Within HSE06, RuSn<sub>2</sub> (I4/mcm) (+0.8% biaxial strain parallel to (100)) is found to have a lowest Γ-point phonon frequency excluding acoustic modes (imaginary reported as negative) of 89.66 cm-1. ordered Sc<sub>0.5</sub>Al<sub>0.5</sub>N (P4/mmm) was studied in r²SCAN, where its lowest Γ-point phonon frequency excluding acoustic modes (imaginary reported as negative) equals 146.4 cm-1. Within SOGGA, As<sub>2</sub>Ba<sub>2</sub>Mg<sub>2</sub>O (I4/mmm) is found to have a lowest Γ-point phonon frequency excluding acoustic modes (imaginary reported as negative) of 69.85 cm-1. Within PBEsol, C<sub>4</sub>MoNbW<sub>2</sub> (Cmm2) is found to have a lowest Γ-point phonon frequency excluding acoustic modes (imaginary reported as negative) of 188.0 cm-1, an electron-phonon coupling strength λ of 0.388 and an electron mean free path at room temperature of 8.789 nm. ordered Ge<sub>0.125</sub>Si<sub>0.875</sub> (Cm) (-2.4% biaxial strain parallel to (001)) was studied in LC-ωPBE, where its lowest Γ-point phonon frequency excluding acoustic modes (imaginary reported as negative) equals 101.3 cm-1. BiInO<sub>2</sub>Y<sub>6</sub> (Fm-3m) (under uniaxial strain of +1% in the [110] direction) was studied in PET-OMAD-S (machine-learned potential), where its lowest Γ-point phonon frequency excluding acoustic modes (imaginary reported as negative) equals 80.29 cm-1. Within HSE06, AgAu<sub>2</sub>In<sub>2</sub>Sn (P-4m2) is found to have a lowest Γ-point phonon frequency excluding acoustic modes (imaginary reported as negative) of 39.77 cm-1. Within r²SCAN, Ca<sub>6</sub>O<sub>2</sub>Se<sub>3</sub> (C2/m) is found to have a lowest Γ-point phonon frequency excluding acoustic modes (imaginary reported as negative) of 69.02 cm-1. Bi<sub>3</sub>SbSe<sub>2</sub>Te<sub>4</sub> (R3m) (uniaxial [1-100] strain of +1.5%, laterally clamped) was studied in rVV10, where its lowest Γ-point phonon frequency excluding acoustic modes (imaginary reported as negative) equals 16.36 cm-1. Within PET-OMat-S (machine-learned potential), MoZn<sub>4</sub>Zr (F-43m) ((111)-plane biaxial strain: +1%, cell clamped out of plane) is found to have a lowest Γ-point phonon frequency excluding acoustic modes (imaginary reported as negative) of 76.32 cm-1. Within PBEsol, CaLa<sub>2</sub>NSb (P4/mmm) is found to have a lowest Γ-point phonon frequency excluding acoustic modes (imaginary reported as negative) of 89.63 cm-1. Within r²SCAN, AlBN<sub>2</sub> (P-4m2) (+2% biaxial strain parallel to (001)) is found to have a lowest Γ-point phonon frequency excluding acoustic modes (imaginary reported as negative) of 256.1 cm-1, an average κ<sub>L</sub> at room temperature of 80.20 W/m-K, a basal-plane (⊥ c) lattice thermal conductivity at room temperature of 91.90 W/m-K and a Tr(κ<sub>L</sub>)/3 at room temperature with zero isotopic mass variance of 82.19 W/m-K. Within PET-OMat-S (machine-learned potential), lithium borocarbide (LiBC) (P-6m2) is found to have a lowest Γ-point phonon frequency excluding acoustic modes (imaginary reported as negative) of 331.4 cm-1. magnesium metaphosphate (MgP<sub>2</sub>O<sub>6</sub>) (C2/m) (in the unit cell of MgAs<sub>2</sub>O<sub>6</sub>) was studied in r²SCAN, where its lowest Γ-point phonon frequency excluding acoustic modes (imaginary reported as negative) equals -448.7 cm-1, its average high-frequency dielectric constant equals 2.682 and its static refractive index n(0) averaged over directions equals 1.638. In experiments on unstrained MgP2O6 (amorphous), the refractive index is 1.4974 (at 546.1 nm). Within optB88-vdW, MoP (P-6m2) (+3.6% shear strain between [11-20] and [0001]) is found to have a lowest Γ-point phonon frequency excluding acoustic modes (imaginary reported as negative) of 353.9 cm-1. Within r²SCAN, Al<sub>2</sub>CuSi (P6<sub>3</sub>/mmc) (remark: doubtful) is found to have a lowest Γ-point phonon frequency excluding acoustic modes (imaginary reported as negative) of -92.03 cm-1. CoP<sub>4</sub>Ru<sub>3</sub>Y<sub>2</sub> (C222) (+1% biaxial strain parallel to (001)) was studied in PBEsol, where its lowest Γ-point phonon frequency excluding acoustic modes (imaginary reported as negative) equals 101.3 cm-1. 2H-barium nickelate (P6<sub>3</sub>/mmc) (under uniaxial strain of -3% in the [0001] direction) was studied in PBEsol, where its lowest Γ-point phonon frequency excluding acoustic modes (imaginary reported as negative) equals 45.71 cm-1. Ga<sub>5</sub>N<sub>3</sub>Sb<sub>2</sub> (R3m) was studied in r²SCAN, where its lowest Γ-point phonon frequency excluding acoustic modes (imaginary reported as negative) equals -29.01 cm-1. Within PET-OMAD-S (machine-learned potential), PdIn3Zn4 (P4/mmm) (remark: doubtful: it relaxed to a cell whose proportions differ from the given one's by over 8%) is found to have a lowest Γ-point phonon frequency excluding acoustic modes (imaginary reported as negative) of -30.85 cm-1. AlAs<sub>2</sub>In<sub>3</sub>P<sub>2</sub> (R3m) was studied in r²SCAN, where its lowest Γ-point phonon frequency excluding acoustic modes (imaginary reported as negative) equals 42.48 cm-1. Within rVV10, CrGa<sub>2</sub>S<sub>4</sub> (P-3m1) (-1.5% biaxial strain parallel to (0001)) is found to have a lowest Γ-point phonon frequency excluding acoustic modes (imaginary reported as negative) of 43.29 cm-1. AlMnW (I4mm) (in the unit cell of CrMnAl) was studied in r²SCAN, where its lowest Γ-point phonon frequency excluding acoustic modes (imaginary reported as negative) equals 272.9 cm-1. Within HISS, WPtCu (P4/nmm) is found to have a lowest Γ-point phonon frequency excluding acoustic modes (imaginary reported as negative) of 54.01 cm-1.